{"compound": "CH3CH2O adsorbed on Rh(111) precovered with 2.5 Me-amd per nm²", "system": "1.57 nm² cell, Me-amd: N,N'-dimethylacetamidinate", "method": "optB88-vdW//rev-vdW-DF2", "remark": "the same calculation in rev-vdW-DF2 missed its lab check on clean surfaces; the clean surface's cell may differ in width", "change in adsorption energy from the clean surface (positive if weaker) [eV]": -0.01}
{"compound": "reaction cyclo[C(CH)CCCHCH]* → cyclo[CCCCHCH]* + CH* on Al-terminated D023-ZrAl3(110)", "method": "harmonic transition-state theory on r2SCAN+rVV10//rev-vdW-DF2", "remark": "the same calculation in rev-vdW-DF2 missed its lab check on barriers", "log10 of the forward rate constant in s⁻¹ (200 °C)": -5.0, "log10 of the forward rate constant in s⁻¹ (300 °C)": -1.8, "log10 of the forward rate constant in s⁻¹ (400 °C)": 0.4, "log10 of the backward rate constant in s⁻¹ (300 °C, per site at unit coverages)": 1.1}
{"compound": "reaction MoH2Cp2* + O* → MoH2(cyclo[CCHCHCHCH])(Cp)* + OH* on Mo(110) precovered with 6.8 O per nm²", "system": "supercell area of 1.75 nm²", "method": "harmonic transition-state theory on r2SCAN+rVV10//rev-vdW-DF2", "remark": "the same calculation in rev-vdW-DF2 missed its lab check on clean surfaces' barriers; an adsorbate's ring lies on the surface, and has nearly left its metal; may be too fast, as any rise to the separated fragments isn't counted", "log10 of the forward rate constant in s⁻¹ (200 °C, per site at unit coverages)": -3.5, "log10 of the forward rate constant in s⁻¹ (300 °C, per site at unit coverages)": -0.6, "log10 of the forward rate constant in s⁻¹ (400 °C, per site at unit coverages)": 1.5}
{"compound": "HF-covered Ge(111):H (one H atop each top-layer Ge atom, 1.6 adsorbed HF per nm²)", "system": "1.25 nm² supercell", "method": "r2SCAN+rVV10", "remark": "a rebuilt layer, which a real surface needn't reach; this method missed its lab check on level shifts", "highest occupied level of the slab's upper half (relative to vacuum) [eV]": -5.13, "lowest unoccupied level of the slab's upper half (relative to vacuum) [eV]": -4.30}
{"compound": "amorphous In-Ga-Zn oxide (In:Ga:Zn = 1:1:2)", "system": "nearest metal to an H on metal at an O vacancy holding one H (charge -1; with two electrons trapped on metals)", "method": "HSE06 on r2SCAN geometries", "remark": "such values missed their lab check; a learned potential made the glass; some sites may ionize in a larger cell; some sites include a lasting rearrangement of the glass; most sites are probably less stable than at charge +1", "size of the quadrupole coupling C_Q of ⁶⁷Zn (mean over 18 sites where that is Zn) [MHz]": 21.3, "size of the quadrupole coupling C_Q of ⁶⁷Zn (lowest of 18 sites where that is Zn) [MHz]": 10.8, "size of the quadrupole coupling C_Q of ⁶⁷Zn (highest of 18 sites where that is Zn) [MHz]": 37.8, "scatter (1σ) of the size of the quadrupole coupling C_Q of ⁶⁷Zn (over 18 sites where that is Zn) [MHz]": 5.7}
{"compound": "surface step AlI2* + CuCl* → AlClI2* + Cu* on the Al/Cu-terminated (001) surface of η2-CuAl, indexed with b < c < a", "method": "harmonic transition-state theory on r2SCAN+rVV10//rev-vdW-DF2", "remark": "the same calculation in rev-vdW-DF2 missed its lab check on barriers", "log10 of the forward rate constant in s⁻¹ (200 °C, per site at unit coverages)": 9.3, "log10 of the forward rate constant in s⁻¹ (300 °C, per site at unit coverages)": 9.9, "log10 of the forward rate constant in s⁻¹ (400 °C, per site at unit coverages)": 10.3, "log10 of the backward rate constant in s⁻¹ (300 °C, per site at unit coverages)": 12.5}
{"compound": "amorphous In-Ga-Zn-O (In:Ga:Zn = 5:1:6)", "system": "In atom (bonded to 5 O; to 4 O without the defect; 2.86 Å from the defect) at an O vacancy holding two H (charge 0; as one H on metal and a hydroxyl; the missing O was bonded to 2 In and 1 Ga; nearest metals Ga at 1.9 Å, In at 2.3 Å, In at 2.5 Å, Zn at 3.2 Å and Zn at 3.8 Å)", "method": "r²SCAN", "remark": "not checked against measurements; a learned potential made the glass; it may ionize in a larger cell; with the core hole its sign may differ", "initial-state In 1s binding-energy shift (relative to its element's mean in the defect-free film) [eV]": 0.41, "initial-state In 1s binding-energy shift (relative to the same atom without the defect) [eV]": -0.14}
{"compound": "process Cl2 + SiH(SiH3)3 → HCl + SiCl(SiH3)3 in the aqueous phase", "system": "undissociated solutes at 1 mol L⁻¹ in pure water, no explicit solvent molecules", "method": "DLPNO-CCSD(T)/CBS//B3LYP-D4 plus ωB97M-V/SMD solvation", "remark": "checked against only a few measurements", "Gibbs energy of reaction at 25 °C [kJ/mol]": -268.4}
{"compound": "β-Si3N4(0001) with NH2 and NH coverages of 6.0 and 6.0 nm⁻²", "system": "band of the antisymmetric deformation of CH3 bonded to C (mixed with the antisymmetric deformation of CH3 bonded to N; 3 modes per cell) at the reacting site before the step N-Hf(NH2)(NEtMe)2* + NH3 → N-Hf(NH2)2(NEtMe)* + HNEtMe (earlier: Hf(NEtMe)4 binds at N-H and loses NEtMe as HNEtMe, then NH3 replaces the grafted group's NEtMe with NH2, releasing HNEtMe), 1.5 nm² surface cell", "method": "GGA-PBEsol", "remark": "not checked against measurements; rough, from few k-points", "infrared intensity (per cell, summed over both in-plane directions) [km/mol]": 4.3}
{"compound": "monoclinic ZrO2", "space_group": "P2_1/c, no. 14", "system": "strontium–nitrogen complex (SrZr–NO), ground-state configuration in each charge state", "method": "DD-r2SCAN", "remark": "not checked against measurements", "relaxation volume (charge +3, Fermi level at the valence band top) [Å³]": 13.2, "relaxation volume (charge +3, Fermi level at the conduction band bottom) [Å³]": 14.2, "slope of the formation energy with tensile biaxial strain in the (001) plane (charge +3, Fermi level at the valence band top) [meV/%]": -205, "slope of the formation energy with tensile strain under uniaxial stress along [100] (charge +3, Fermi level at the valence band top) [meV/%]": -41}
{"compound": "amorphous InGaZnO4 quenched at 3 K/ps", "system": "O atom (bonded to 1 In, 1 Ga and 2 Zn; 1.86 Å from the defect) at interstitial H (charge +1; as a hydroxyl; nearest metals In at 2.6 Å, In at 2.6 Å, In at 2.6 Å, Zn at 2.7 Å and Zn at 3.0 Å)", "method": "r²SCAN", "remark": "not checked against measurements; a learned potential made the glass; without the cell's charged background, about 0.2 eV higher per unit of positive charge; with the core hole its sign may differ", "initial-state O 1s binding-energy shift (relative to its element's mean in the defect-free film) [eV]": -0.01, "initial-state O 1s binding-energy shift (relative to the same atom without the defect) [eV]": 0.13}
{"compound": "clean (001) face of HfO2 in the monoclinic phase", "system": "Cl atom (bonded to Al, and to 2 Hf of the surface; Cl-Al 2.39 Å, Cl-surface Hf 2.53 to 2.80 Å) of intact adsorbed AlCl3, surface coverage 0.95 nm⁻²", "method": "r2SCAN on r2SCAN+rVV10 geometries", "remark": "the surface is metastable, as it has a lower form; at best metastable, as a reacted form is lower", "Bader charge of Cl (ground state) [e]": -0.72, "Bader charge of Cl (with the core hole, counting its charge) [e]": -0.02, "adsorbate's gain of Bader electrons with the core hole (which overstates the charge transfer)": 0.25}
{"compound": "the reaction Si2Cl6* → 2 SiCl3* on Si-terminated IrSi(011) (axes b < a < c) precovered with 5.1 F per nm²", "system": "1.57 nm² cell", "method": "rev-vdW-DF2", "remark": "this method missed its lab check on clean surfaces' barriers; only an estimate, as no saddle converged; the clean surface's value is doubtful", "energy of the transition state less that on the clean surface, both relative to the gas [eV]": 1.72}
{"compound": "Ga-Zn-O in the amorphous phase (Ga:Zn at. ratio 1:2)", "system": "Zn atom (bonded to 4 O; 3.38 Å from the defect) at interstitial H (charge -1; as H on metal; nearest metals Zn at 1.7 Å, Ga at 1.7 Å, Ga at 2.7 Å, Zn at 2.8 Å and Zn at 3.1 Å)", "method": "HSE06 on r2SCAN geometries", "remark": "such values missed their lab check; a learned potential made the glass; usually not the lowest form at this charge; the sign means little, as η is near 1", "quadrupole coupling C_Q of ⁶⁷Zn [MHz]": -15.0}
{"compound": "N replacing O, plus added F, near the interface of an amorphous Al2O3 layer on amorphous InGaZnO4", "system": "6.5 Å into the a-InGaZnO4 from interface 1", "method": "HISS", "remark": "one site in one model; includes a wider rearrangement of the stack; its depth differs with its charge; an unsure charge correction; not checked against measurements", "binding energy (positive if bound) relative to a free F atom (charge +4 before and after) [eV]": 4.30}
{"compound": "In-Zn-O in the amorphous phase (In:Zn at. ratio 1:1)", "system": "O atom (bonded to 2 In and 2 Zn at 1.93 to 2.20 Å) (the lower in coupling of 2 such), quenched sample no. 7, free of defects", "method": "HSE06 on r2SCAN geometries", "remark": "such values missed their lab check; a learned potential made the glass", "quadrupole coupling C_Q of ¹⁷O [MHz]": 1.03}
{"compound": "decomposition of adsorbed MoF3 to adsorbed MoF2 and adsorbed F on the silicon-terminated (10-11) face of hexagonal MoSi2", "method": "r2SCAN+rVV10//rev-vdW-DF2", "remark": "the same calculation in rev-vdW-DF2 missed its lab check; the surface itself rearranges; a bond is so stretched that an adsorbate may be little more than its pieces; the saddle has no imaginary mode on a rigid slab; the path may not begin at the reactant's pose", "activation barrier from the adsorbed reactant [eV]": 0.24}
{"compound": "c-Si", "system": "nickel–indium complex (Ni_i–In_Si), M_tot = 1 μ_B at q = 0, M_tot = 0 μ_B at q = -1, metastable state at q = 0", "method": "DD-r2SCAN", "remark": "depends on the cell's size; such values missed their lab check", "vertical emission energy if radiative (electron capture at charge 0) [eV]": 0.90, "vertical photoionization energy (electron release from charge -1) [eV]": 0.95, "vertical emission energy if radiative (hole capture at charge -1) [eV]": 0.20, "vertical photoionization energy (hole release from charge 0) [eV]": 0.24}
{"compound": "In-Ga-O in the amorphous phase (In:Ga at. ratio 1:1)", "system": "In atom (bonded to 5 O and 1 H; to 6 O without the defect; 1.97 Å from the defect) at an O vacancy holding one H (charge -1; as H on metal; the missing O was bonded to 4 In; nearest metals In at 2.0 Å, In at 2.1 Å, In at 2.3 Å, In at 2.4 Å and In at 3.8 Å)", "method": "r²SCAN", "remark": "such values missed their lab check, which had only other elements; a learned potential made the glass; it may ionize in a larger cell; metals trap two of the electrons, and in HSE06 such forms are almost never as stable as charge +1", "quadrupole coupling C_Q of ¹¹⁵In [MHz]": -251, "field-gradient asymmetry η": 0.61}
{"compound": "a 4-atom Co cluster on bare wurtzite ZnO(10-10)", "system": "unreacted with the surface", "method": "GGA-PBEsol", "remark": "the same calculation in r2SCAN+rVV10 missed its lab check; rests on an intact structure that is metastable against reacting with the surface; the flat form isn't level", "energy of the heaped or upright form less the flat-lying form [eV]": 0.10}
{"compound": "aqueous-phase hydrolysis of the Si-O linkage by H3O⁺ in the SiF3-OSiH3 cluster representing SiO2", "system": "1 additional explicit water molecule(s), etchant 1 mol/L, associative pathway", "method": "ωB97M-V/SMD//B3LYP-D4", "remark": "this method missed its lab check; a structure keeps a stray imaginary mode; with so few waters the separated reactants lie too high, so the etchant seems too reactive", "Gibbs energy of the second intermediate relative to the separated reactants (adduct, 25 °C) [kJ/mol]": 77.1}
{"compound": "hexagonal Ti5Si3", "space_group": "P6_3/mcm, no. 193", "system": "cadmium diffusion by exchange with a vacancy, Ti-site species + V_Ti pair, chemical-potential range cut off by elemental precipitation or spontaneous vacancies, stability against other compounds not imposed", "method": "r²SCAN", "remark": "this method missed its lab check; an upper bound; diffusion in real samples may be far faster", "activation energy of diffusion with equilibrium vacancies (Ti-rich) [eV]": 5.41, "activation energy of diffusion with equilibrium vacancies (Si-rich) [eV]": 4.11}
{"compound": "amorphous In-Ga-Zn oxide (In:Ga:Zn = 1:4:1)", "system": "O atom (bonded to 1 In and 2 Ga; 2.71 Å from the defect) at interstitial H (charge -1; as H on metal; nearest metals In at 1.8 Å, In at 3.0 Å, Ga at 3.1 Å, Ga at 3.2 Å and Ga at 3.2 Å)", "method": "HSE06 on r2SCAN geometries", "remark": "such values missed their lab check; a learned potential made the glass; usually not the lowest form at this charge; includes a lasting rearrangement of the glass", "quadrupole coupling C_Q of ¹⁷O [MHz]": 6.74}
{"compound": "Ru(dmbd)(CO)3 adsorbed on Al/Ru-terminated RuAl(110)", "system": "dmbd: 2,3-dimethylbutadiene", "method": "detailed balance with unit sticking on rev-vdW-DF2", "remark": "this method missed its lab check on binding energies; some starts fell apart, so it may be short-lived", "log10 of the desorption rate constant in s⁻¹ (200 °C)": -12.3, "log10 of the desorption rate constant in s⁻¹ (300 °C)": -6.6, "log10 of the desorption rate constant in s⁻¹ (400 °C)": -2.6}